| Crystal | Space group | System | Method | Remark | Result |
|---|---|---|---|---|---|
| InGaZnO4 | P2/m | N on O's site next to N on O's site, Ga and Zn ordered in rows, charge +2, spin 1, on the O site with 2 Ga and 2 Zn at a mean 1.99 Å and the O site with 3 In and 1 Zn at a mean 2.12 Å, about C1 symmetry, nucleus: N with 1 N at 1.29 Å, 1 Zn at 2.01 Å and 1 In at 2.22 Å, part of the defect and with the most spin | HSE06 | the ground state is unsure | atomic p spin population ρ_p (PAW sphere) 0.638 electrons |
| bare TiO2-terminated tetragonal SrTiO3(001) after adsorption of 14.9 HF per nm² | - | 1.21 nm² cell | HSE06//r2SCAN+rVV10 | a rebuilt layer, which a real surface needn't reach | valence-band maximum (VBM) of the upper half-slab on the absolute vacuum scale -7.25 eV; lowest unoccupied eigenvalue of the upper half of the slab, aligned to the vacuum level -4.06 eV |
| reaction cyclo[C(CH3)(NCH3)N(CH3)SiH]* → SiHC(CH3)(NCH3)2* on Ni/Si-terminated NiSi(010) (axes b < a < c) | - | - | RPBE//rev-vdW-DF2 | not checked against measurements | reaction energy at infinite separation of the adsorbed species -0.19 eV |
| amorphous In-Zn oxide (In:Zn = 2:1) | - | In atom (bonded to 5 O; 3.33 Å from the defect) at an O vacancy (charge +2; the missing O was bonded to 3 In; nearest metals In at 2.0 Å, In at 2.3 Å, Zn at 3.3 Å, In at 3.3 Å and In at 3.6 Å) | LAK on r2SCAN geometries | such values missed their lab check, which had only other elements; a learned potential made the glass; the structure isn't a minimum in HSE06; includes a lasting rearrangement of the glass | quadrupole coupling constant C_Q of ¹¹⁵In -203 MHz |
| dissociation of adsorbed SiH2Cl2 into adsorbed SiHCl2 and H on the Si-terminated C54-TiSi2(111) surface precovered with 1.7 C6H6/nm² | - | 1.82 nm² cell | harmonic transition-state theory on rev-vdW-DF2 | this method missed its lab check on clean surfaces' barriers | log₁₀(k_−1/s⁻¹), reverse step, per site with θ = 1 for each reacting adsorbate, T = 300 °C 7.9; log10 of the unblocked reaction probability per gas-surface encounter at 300 °C (no blocking by the layer) 0.0 |
| rupture of the Si–N linkage upon HF2⁻ attack on SiF3–NHSi(NH2)3 (a molecular model of silicon nitride) in aqueous media | - | 3 further explicit waters, etchant at 1 mol/L, an alternative to the lowest path found, associative path | r2SCAN-D4/SMD//B3LYP-D4 | this method missed its lab check; ωB97M-V's Si-N barriers are far below those from measured etch rates | Gibbs energy of activation at 25 °C taken as the largest increase from the reactants or any preceding minimum 48.0 kJ mol⁻¹ |
| (110) face of alpha-PdCl2 | - | reaction Pd* + 2 Cl* + HBr(g) → Pd vacancy + PdClBr(g) + HCl(g) at a top Pd atom (originally bonded to 4 Cl), 1.55 nm² cell | rev-vdW-DF2//r2SCAN+rVV10 | r2SCAN+rVV10 missed its lab check on which materials etch; another spin state is close in energy | overall reaction energy per atom removed 4.33 eV |
| α-quartz SiO2 | P3221 | Ga on Si's site next to interstitial Na, charge +1, spin 1/2, about C1 symmetry, nucleus: Na with 6 O at 2.18 to 2.58 Å, part of the defect, 3.47 Å from the atom with the most spin | DD-PBE0 on HSE06 geometries | HSE06, which gave the structure, may spread the hole too far | ²³Na quadrupolar coupling constant C_Q -5.43 MHz; integrated spin magnetization in the atom's Voronoi volume 0.000 electrons |
| zinc-blende GaAs | F-43m | Mg on Ga's site next to Te on As's site, charge 0, atom: Mg with 3 As at 2.51 Å and 1 Te at 2.75 Å, part of the defect | r2SCAN | - | net Bader charge on Mg in the ground state 1.53 e |
| In on Si's site in free-standing monolayer WSi2N4 | - | - | dielectric-dependent range-separated hybrid r2SCAN | - | thermodynamically stable charge state with the Fermi level at mid-gap -1 e; most positive stable charge state 0.00 e; lowest stable charge state -2 e |
| hydroxylated hexagonal La2O3(0001), with 10.0 OH per nm² | - | etch step *La + *OH + HF(g) → *La-F + H2O(g) (HF turning OH into H2O), 1.20 nm² cell | rev-vdW-DF2//r2SCAN+rVV10 | not checked against measurements; a higher saddle may lie on the way; the saddle covers only a later part of the step; the saddle covers only part of the step; the surface has many forms, and lower ones may exist; the surface is metastable, as it has a lower form | reverse activation energy relative to the adsorbed products 0.09 eV |
| the reaction Ni(EtCp)* → Ni(cyclo[C(CHCH3)CHCHCHCH])* + H* on Al-terminated NiAl(100) | - | - | rev-vdW-DF2 | this method puts whole depositions too far uphill | reaction energy at infinite separation of the adsorbed species -0.25 eV |